Computed values

PET-OMat-S (machine-learned potential) predicts that monoclinic VMn2PO7 in Cm has an energy relative to the composition-weighted average of Mn2V2O7 and Mn2P2O7 in their C2/m forms of -9.196 meV/atom.